First-principles data

- Os2MgSi2 [I4/mmm]: GGA-PBE net magnetic moment 0.00 μB/atom